At the TM level, orthorhombic Sn3Mg4S7 (Imm2) (at 1 GPa) shows a theoretical VBM–CBM gap of 0.2 eV. According to r2SCAN, rhombohedral RbClF6 (R-3m) (on the lattice of KClF6) has a theoretical smallest direct gap of 3.406 eV.